Computed values

Within r2SCAN shifted to the HSE06 gap, SrGa2SiO6 (space group No. 15) is found to have an optical absorption edge at 1 μm⁻¹ (direct transitions only) of 5.16 eV, a calculated onset energy in excess of the band gap E_g of 0.33 eV, an optical absorption edge at 10 μm⁻¹ (direct transitions only) of 6.18 eV, a 589 nm absorption coefficient due to k-conserving transitions of 0.00 per μm and an ideal PCE at 0.5 μm absorber thickness (direct transitions only) of 0.0 %.

Within r2SCAN+rVV10 shifted to the HSE06 gap, C20H26O16Zn2 (space group No. 2) is found to have an optical absorption edge at 1 μm⁻¹ (direct transitions only) of 4.11 eV, a calculated onset energy in excess of the band gap E_g of 0.42 eV, an optical absorption edge at 10 μm⁻¹ (direct transitions only) of 4.16 eV, a 589 nm absorption coefficient due to k-conserving transitions of 0.00 per μm and an ideal PCE at 0.5 μm absorber thickness (direct transitions only) of 0.1 %.